DFT results

Compound & Space group & System & Functional & Remark & Result \\
\hline
BeZnS2 & Pmc21 & (010) surface, 18.8 Å film & PBEsol & - & valence band maximum below the vacuum level 6.00 eV \\
HfTiN$_{2}$Se & C2/m, no. 12 & - & PBEsol & - & cell volume per atom 13.7 Å^3/atom \\
TiPdGe & P-62m, no. 189 & niobium substituting for palladium, 11.1% Nb & TASK & - & DOS within ~0.4 eV of E$_{F}$ 0.511 states/eV per atom \\
Ga$_{2}$Al$_{3}$N$_{3}$P$_{2}$ & R3m, no. 160 & magnesium substituting for aluminum (next to 1 N), 1 in 12 & MS1 & - & DOS within ~0.4 eV of E$_{F}$ 0.086 states/eV per atom \\
Cu2Si & P-62m & (10-10) surface, 15.9 Å film & r²SCAN & - & DOS within ~0.2 eV of E$_{F}$ 0.266 states/eV per atom \\
Y$_{4}$Zn$_{3}$Sn & R-3m, no. 166 & cadmium substituting for tin, 25% Cd & r2SCAN+D3(BJ)-ATM & - & DOS within ~0.4 eV of E$_{F}$ 0.649 states/eV per atom \\
B1 HfN & - & - & PBEsol & - & DOS within ~0.4 eV of E$_{F}$ 0.296 states/eV per atom \\
VMoS2TeSe & Pm & - & TM & doubtful: it includes the strain energy of another functional's geometry & formation energy referenced to the R3m phases of VMoS$_{2}$Te$_{2}$ and VMoS$_{2}$Se$_{2}$ -2.538 meV per atom \\
MgCd$_{2}$Zn$_{2}$O$_{5}$ & Cm, no. 8 & - & HSE06 & - & calculated widest band gap in the vicinity of the Fermi level 1.922 eV; calculated energy gap between occupied and unoccupied states 1.922 eV \\
Mg$_{3}$SeTe$_{2}$ & Cc, no. 9 & - & r²SCAN & - & cell volume per atom 31.1 Å^3/atom \\
Mg$_{14}$Ge$_{5}$O$_{24}$ & Pbam, no. 55 & neutral magnesium vacancy (site 6 of 6), 86-atom cell & PBEsol+SOC & - & net spin magnetic moment per cell 2 Bohr magnetons; max. atomic spin moment m$_{s}$ 0.383 Bohr magnetons; magnitude of the largest atomic orbital magnetic moment 0.005 Bohr magnetons \\
CaMgW$_{2}$O$_{8}$ & I-4, no. 82 & - & r²SCAN & doubtful & hole effective mass m$_{h}$* harmonically averaged over directions 1.988 m_e \\